Calculated properties

Within r2SCAN meta-GGA, RhPd2Bi4 (space group C2/m) is found to have a mean Bader charge (Rh) of -0.51 e, a mean Bader charge (Pd) of -0.48 e and a mean Bader charge (Bi) of 0.37 e.
PbYZr2 (space group Cmcm) was studied in r2SCAN meta-GGA, where its mean Bader charge (Y) equals 1.59 e, its mean Bader charge (Zr) equals 0.27 e and its mean Bader charge (Pb) equals -2.08 e.
Within r2SCAN meta-GGA, IrPdRhS4 (space group Imma) is found to have a mean Bader charge (Pd) of 0.32 e, a mean Bader charge (Rh) of 0.58 e, a mean Bader charge (Ir) of 0.62 e and a mean Bader charge (S) of -0.38 e.
LiBiMgF6 (space group P-31c) was studied in r2SCAN meta-GGA, where its mean Bader charge (Li) equals 0.92 e, its mean Bader charge (Bi) equals 2.30 e, its mean Bader charge (Mg) equals 1.79 e and its mean Bader charge (F) equals -0.83 e.
Within r²SCAN+U, Cr3Li4O16V3W2 (space group P1) is found to have a mean Bader charge (Li) of 0.90 e, a mean Bader charge (Cr) of 1.84 e, a mean Bader charge (V) of 1.93 e, a mean Bader charge (W) of 2.90 e and a mean Bader charge (O) of -1.29 e.
Within r2SCAN meta-GGA, H6NiSr2 (space group Cmce) is found to have a mean Bader charge (Sr) of 1.50 e, a mean Bader charge (Ni) of 0.19 e and a mean Bader charge (H) of -0.53 e.
Within r2SCAN meta-GGA, PSe5Zr4 (space group C2/m) is found to have a mean Bader charge (Zr) of 1.86 e, a mean Bader charge (P) of -1.97 e and a mean Bader charge (Se) of -1.09 e.
NiRh5V6 (space group Immm) was studied in r2SCAN meta-GGA, where its mean Bader charge (V) equals 1.01 e, its mean Bader charge (Ni) equals -0.64 e and its mean Bader charge (Rh) equals -1.08 e.
I7Na3Th (space group Cm) was studied in r²SCAN+rVV10, where its mean Bader charge (Na) equals 0.87 e, its mean Bader charge (Th) equals 2.27 e and its mean Bader charge (I) equals -0.70 e.
Within r2SCAN meta-GGA, FLiN3Sr2Ta (space group Pbca) is found to have a mean Bader charge (Li) of 0.89 e, a mean Bader charge (Sr) of 1.53 e, a mean Bader charge (Ta) of 2.35 e, a mean Bader charge (N) of -1.80 e and a mean Bader charge (F) of -0.90 e.
Within r²SCAN+rVV10, KGaSnTe3 (space group Cmcm) is found to have a mean Bader charge (K) of 0.81 e, a mean Bader charge (Ga) of 0.62 e, a mean Bader charge (Sn) of 0.75 e and a mean Bader charge (Te) of -0.73 e.
Within r2SCAN meta-GGA, Tl3Ca2SbO6 (space group C2/m) is found to have a mean Bader charge (Tl) of 0.66 e, a mean Bader charge (Ca) of 1.58 e, a mean Bader charge (Sb) of 2.95 e and a mean Bader charge (O) of -1.35 e.